{"formula": "oxygen-doped wurtzite Al₀.₇₅Sc₀.₂₅N (6.25% of the anion sites) with 2.08% compensating cation vacancies", "case": "uniform switching path through layered-hexagonal, (0001) film, ε_biax = +1%, one quasirandom Al₃₅Sc₁₂N₄₅O₃ cell", "xc": "r²SCAN+rVV10", "ferroelectric polarization Ps along c, half of the total reversal 2P_s [μC cm⁻²]": 107.0, "anion switching displacement relative to the cations (mean) [Å]": 1.024, "effective anion charge averaged over the switching path [e]": -2.96}
{"formula": "oxygen-doped wurtzite AlN (6.25% of the anion sites) with 2.08% compensating cation vacancies", "case": "(0001) film at -3% biaxial strain, Al47N45O3 cell, uniform polarization reversal through the layered hexagonal structure", "xc": "r²SCAN+rVV10", "ferroelectric polarization Ps along c, half of the total reversal 2P_s [μC cm⁻²]": 145.6, "anion switching displacement relative to the cations (mean) [Å]": 1.272, "effective anion charge averaged over the switching path [e]": -2.83}
{"formula": "Hf₀.₅Zr₀.₅O₂ in the polar orthorhombic Pca2_1 phase", "case": "+1% biaxially strained (101) film, disorder represented by a single Hf₁₆Zr₁₆O₆₄ SQS, concerted polarization flip, polar and spacer layers exchanging roles", "xc": "r²SCAN+rVV10", "remark": "not checked against measurements", "ferroelectric polarization Ps along c, half of the total reversal 2P_s [μC cm⁻²]": 51.3, "out-of-plane spontaneous polarization [μC cm⁻²]": 36.6}
{"formula": "wurtzite AlN doped with 16.7% Y on the cation sites, with the dopants aligned in continuous columns along the c axis", "case": "Al₄₀Y₈N₄₈ cell relaxed to zero stress, spatially uniform P reversal passing through the layered hexagonal configuration", "xc": "LDA", "ferroelectric polarization Ps along c, half of the total reversal 2P_s [μC cm⁻²]": 119.2}
{"formula": "wurtzite-type AlN substituted with magnesium on 12.5% of the cation sites and compensating nitrogen vacancies on 4.17% of the nitrogen sites", "case": "unstressed, one Al₄₂Mg₆N₄₆ SQS, uniform polarity inversion across the flat-layer hexagonal state", "xc": "r2SCAN", "ferroelectric polarization Ps along c, half of the total reversal 2P_s [μC cm⁻²]": 120.4}
{"formula": "wurtzite AlN doped with 8.33% Y on the cation sites", "case": "uniform switching path through layered-hexagonal, (0001) film, ε_biax = +1%, one quasirandom Al₄₄Y₄N₄₈ cell", "xc": "LDA", "ferroelectric polarization Ps along c, half of the total reversal 2P_s [μC cm⁻²]": 122.2}